Calculated properties

Al replacing Zr adjacent to a H interstitial (Al_Zr–H_i) in monoclinic zirconia [P2_1/c] (charge +1, spin 1/2, about C1 symmetry, nucleus: Zr with 7 O at 2.02 to 2.33 Å, 2.14 Å from the atom with the most spin) was studied in HSE06 (remark: a lower, rearranged state exists; the isotropic part is numerically unsure by about 3 MHz; the isotropic part lacks core polarization), where its isotropic ⁹¹Zr hyperfine coupling a equals 13.1 MHz.